First-principles data

Calculations on Cu1 S1 Sc1 Se2 Sn1 in Cmcm with r²SCAN shifted to the HSE06 gap yield a zero-frequency electronic refractive index of 3.39, an ε∞ of 11.5, a refractive index at 589 nm of 4.13, an optical anisotropy Δn in the long-wavelength limit of 0.053, a birefringence Δn at 589 nm of 0.138 and a direct absorption onset at α = 1 μm⁻¹ of 2.20 eV.